First-principles data

According to HSE06 on r2SCAN geometries, an O atom (bonded to 2 In, 1 Ga and 1 Zn; 3.57 Å from the defect) at an O vacancy with one H 3.2 Å away (charge -1; as H on metal; the missing O was bonded to 3 In and 1 Ga; the metals nearest to the vacant site are Zn at 1.4 Å, In at 1.8 Å, In at 2.3 Å, Ga at 3.0 Å and Ga at 3.5 Å) in low-density amorphous InGaZnO4 (5.53 g/cm³) (remark: such values missed their lab check; a learned potential made the glass; metals trap two of the electrons, and in HSE06 such forms are almost never as stable as charge +1; includes a lasting rearrangement of the glass) has a C_Q (e²qQ/h) of ¹⁷O of -1.82 MHz.

According to LAK on r2SCAN geometries, an O atom (bonded to 2 In and 2 Zn; 3.76 Å from the defect) at interstitial H (charge +1; as a hydroxyl; nearest metals Zn at 2.3 Å, Zn at 2.4 Å, In at 2.6 Å, In at 2.8 Å and In at 2.9 Å) in In-Zn-O in the amorphous phase (In:Zn at. ratio 1:3) (remark: such values missed their lab check; a learned potential made the glass; the sign means little, as η is near 1) has a C_Q (e²qQ/h) of ¹⁷O of 2.44 MHz.

At the DFT-r2SCAN level, an O atom (bonded to 1 Ga and 3 Zn; 3.93 Å from the defect) at interstitial H (charge +1; as a hydroxyl; nearest metals Zn at 2.3 Å, Zn at 2.5 Å, Zn at 2.5 Å, Zn at 2.6 Å and Zn at 2.7 Å) in amorphous Ga-Zn oxide (Ga:Zn = 1:5) (remark: such values missed their lab check; a learned potential made the glass) shows a C_Q (e²qQ/h) of ¹⁷O of 3.37 MHz and an electric field gradient asymmetry parameter of 0.79.

At the DFT-r2SCAN level, an O atom (neighbours Ga at 1.80 Å (which has 4 O), Ga at 1.89 Å (3 O), Zn at 1.94 Å (4 O); 3.0 Å from the defect) at an O vacancy (charge 0; the missing O was bonded to 1 In, 1 Ga and 1 Zn; nearest metals Zn at 1.5 Å, Ga at 1.7 Å, In at 2.5 Å, In at 3.1 Å and Ga at 3.4 Å) in amorphous InGaZnO_x (In/Ga/Zn molar ratio 3/2/1) (remark: such values missed their lab check; a learned potential made the glass) shows a C_Q (e²qQ/h) of ¹⁷O of 5.20 MHz and an electric field gradient asymmetry parameter of 0.33.

At the HSE06 on r2SCAN geometries level, an O atom (bonded to 3 In; to 4 In without the defect; 2.38 Å from the defect) at an O vacancy holding one H (charge -1; as H on metal; the missing O was bonded to 4 In; nearest metals In at 1.5 Å, In at 2.1 Å, In at 2.2 Å, In at 2.5 Å and Zn at 3.7 Å) in amorphous InGaZnO_x (In/Ga/Zn molar ratio 5/1/6) (remark: such values missed their lab check; a learned potential made the glass; it may ionize in a larger cell; metals trap two of the electrons, and in HSE06 such forms are almost never as stable as charge +1) shows a C_Q (e²qQ/h) of ¹⁷O of 5.18 MHz.

According to HSE06 on r2SCAN geometries, an O atom (bonded to 3 In; 1.79 Å from the defect) at interstitial H (charge +1; as a hydroxyl; nearest metals Zn at 2.5 Å, In at 2.8 Å, In at 2.9 Å, In at 2.9 Å and In at 3.0 Å) in amorphous InGaZnO_x (In/Ga/Zn molar ratio 10/1/1) (remark: such values missed their lab check; a learned potential made the glass) has a C_Q (e²qQ/h) of ¹⁷O of -4.54 MHz.

At the LAK on r2SCAN geometries level, an O atom (bonded to 1 In and 2 Ga at 1.86 to 2.04 Å) in In-Ga-O in the amorphous phase (In:Ga at. ratio 1:5) (quenched, defect-free, sample ID 7) (remark: such values missed their lab check; a learned potential made the glass) shows a C_Q (e²qQ/h) of ¹⁷O of 4.80 MHz.

According to LAK on r2SCAN geometries, an O atom (bonded to 3 In; 3.50 Å from the defect) at interstitial H (charge -1; as a hydroxyl; nearest metals Zn at 2.5 Å, Zn at 2.7 Å, In at 2.8 Å, In at 2.8 Å and In at 3.0 Å) in In-Zn-O in the amorphous phase (In:Zn at. ratio 1:1) (remark: such values missed their lab check; a learned potential made the glass; it may ionize in a larger cell; metals trap two of the electrons, and in HSE06 such forms are almost never as stable as charge +1) has a C_Q (e²qQ/h) of ¹⁷O of 4.71 MHz.

According to r2SCAN with semicore states, an O atom (bonded to 1 In and 2 Ga at 1.87 to 2.11 Å) in amorphous In-Ga-Zn oxide (In:Ga:Zn = 2:3:1) (defect-free, quenched sample 3) (remark: such values missed their lab check; a learned potential made the glass) has a C_Q (e²qQ/h) of ¹⁷O of 5.99 MHz.

At the HSE06 on r2SCAN geometries level, an O atom (bonded to 4 In; 3.81 Å from the defect) at an O vacancy (charge 0; the missing O was bonded to 2 In and 1 Ga; nearest metals Ga at 1.6 Å, In at 2.0 Å, In at 2.6 Å, In at 3.1 Å and In at 3.4 Å) in In-Ga-O in the amorphous phase (In:Ga at. ratio 2:1) (remark: such values missed their lab check; a learned potential made the glass) shows a C_Q (e²qQ/h) of ¹⁷O of -2.98 MHz.

At the HSE06 on r2SCAN geometries level, an O atom (neighbours Zn at 2.07 Å (which has 4 O), In at 2.12 Å (6 O), In at 2.12 Å (6 O), Zn at 2.18 Å (4 O), Zn at 2.40 Å (5 O); 2.4 Å from the defect) at an O vacancy with one H 2.6 Å away (charge -1; as H on metal; the missing O was bonded to 3 In and 1 Zn; the metals nearest to the vacant site are In at 1.8 Å, Zn at 2.3 Å, In at 2.3 Å, In at 2.6 Å and Zn at 2.8 Å) in amorphous In-Ga-Zn oxide (In:Ga:Zn = 2:1:3) (remark: such values missed their lab check; a learned potential made the glass; it may ionize in a larger cell; metals trap two of the electrons, and in HSE06 such forms are almost never as stable as charge +1; the sign means little, as η is near 1) shows a C_Q (e²qQ/h) of ¹⁷O of 2.62 MHz and an electric field gradient asymmetry parameter of 0.87.

At the LAK on r2SCAN geometries level, an O atom (bonded to 2 In, 1 Ga and 1 Zn; 3.15 Å from the defect) at interstitial H (charge +1; as a hydroxyl; nearest metals Ga at 2.4 Å, Ga at 2.8 Å, Ga at 2.8 Å, Zn at 2.8 Å and Ga at 2.9 Å) in amorphous InGaZnO_x (In/Ga/Zn molar ratio 1/2/1) (remark: such values missed their lab check; a learned potential made the glass; includes a lasting rearrangement of the glass) shows a C_Q (e²qQ/h) of ¹⁷O of -1.48 MHz.

At the DFT-r2SCAN level, an O atom (bonded to 2 In and 1 Ga; 3.94 Å from the defect) at an O vacancy holding two H (charge 0; as two H on metals; the missing O was bonded to 1 In, 1 Ga and 1 Zn; nearest metals Zn at 2.1 Å, Ga at 2.2 Å, In at 2.6 Å, Ga at 2.8 Å and Zn at 3.1 Å) in amorphous In-Ga-Zn oxide (In:Ga:Zn = 1:4:1) (remark: such values missed their lab check; a learned potential made the glass) shows a C_Q (e²qQ/h) of ¹⁷O of 5.54 MHz and an electric field gradient asymmetry parameter of 0.44.

At the LAK on r2SCAN geometries level, an O atom (bonded to 1 In, 1 Ga and 2 Zn; 2.83 Å from the defect) at interstitial H (charge -1; as H on metal; nearest metals Zn at 1.6 Å, Zn at 1.9 Å, Zn at 2.7 Å, Ga at 2.9 Å and Zn at 3.3 Å) in amorphous InGaZnO_x (In/Ga/Zn molar ratio 1/3/6) (remark: such values missed their lab check; a learned potential made the glass; usually not the lowest form at this charge; includes a lasting rearrangement of the glass) shows a C_Q (e²qQ/h) of ¹⁷O of 2.36 MHz.

At the DFT-r2SCAN level, an O atom (bonded to 2 In, 1 Ga and 1 Zn; 2.95 Å from the defect) at an O vacancy holding one H (charge -1; as H on metal; the missing O was bonded to 1 In, 1 Ga and 2 Zn; nearest metals In at 1.7 Å, Zn at 2.1 Å, Zn at 2.2 Å, Ga at 2.6 Å and Ga at 3.5 Å) in amorphous InGaZnO_x (In/Ga/Zn molar ratio 1/1/2) (remark: such values missed their lab check; a learned potential made the glass; metals trap two of the electrons, and in HSE06 such forms are almost never as stable as charge +1) shows a C_Q (e²qQ/h) of ¹⁷O of -4.05 MHz and an electric field gradient asymmetry parameter of 0.24.

At the LAK on r2SCAN geometries level, an O atom (bonded to 2 In and 2 Zn; 1.99 Å from the defect) at interstitial H (charge -1; as a hydroxyl; nearest metals Zn at 2.5 Å, Zn at 2.6 Å, Zn at 2.6 Å, In at 2.7 Å and In at 2.7 Å) in In-Zn-O in the amorphous phase (In:Zn at. ratio 1:2) (remark: such values missed their lab check; a learned potential made the glass; it may ionize in a larger cell; metals trap two of the electrons, and in HSE06 such forms are almost never as stable as charge +1; includes a lasting rearrangement of the glass) shows a C_Q (e²qQ/h) of ¹⁷O of 2.39 MHz.